{"compound": "Li-Ba-Pb compound Li2Ba3Pb5", "space_group": "P4/mbm, No. 127", "method": "r²SCAN", "formation energy from the elements [eV atom⁻¹]": -0.61}